Calculated properties

At the r²SCAN level, Cu₆TiTaS₈ [P-4m2] shows a resistivity times mean free path along worst axis of 40.1 ×10⁻¹⁶ Ω m². According to r²SCAN, MnCo₂Al₄ [R-3m] has a resistivity times mean free path along worst axis of 141 ×10⁻¹⁶ Ω m². According to r2SCAN+rVV10, Y₃AuSe₂ [Immm] has a resistivity times mean free path along worst axis of 27.9 ×10⁻¹⁶ Ω m². At the r²SCAN level, YCu₂Sb₂ [Cmcm] shows a resistivity times mean free path along worst axis of 99.2 ×10⁻¹⁶ Ω m². According to r²SCAN, K4NaF6 [R-3c] has a resistivity times mean free path along worst axis of 169 ×10⁻¹⁶ Ω m² and a spin polarisation of current of -100 %. At the r²SCAN level, Ba₂Zn₁₅In₂ [R-3m] shows a resistivity times mean free path along worst axis of 29.7 ×10⁻¹⁶ Ω m². According to r²SCAN, Ti₂RhAu₆ [C2/m] has a resistivity times mean free path along worst axis of 41.6 ×10⁻¹⁶ Ω m² and a spin polarisation of current of -12 %. According to r²SCAN, Zr2Pd2P3 [C2/m] has a resistivity times mean free path along worst axis of 39.6 ×10⁻¹⁶ Ω m². According to r²SCAN, Ta₆W₅Ir [Immm] has a resistivity times mean free path along worst axis of 12.4 ×10⁻¹⁶ Ω m². At the r²SCAN level, YVMnGe₂ [I-4m2] shows a resistivity times mean free path along worst axis of 24.1 ×10⁻¹⁶ Ω m² and a spin polarisation of current of -30 %. At the r²SCAN level, Hf₆PdSn₂ [P-62m] shows a resistivity times mean free path along worst axis of 53.4 ×10⁻¹⁶ Ω m². According to r²SCAN, ZrTa₅C₅ [C2/m] has a resistivity times mean free path along worst axis of 20.9 ×10⁻¹⁶ Ω m².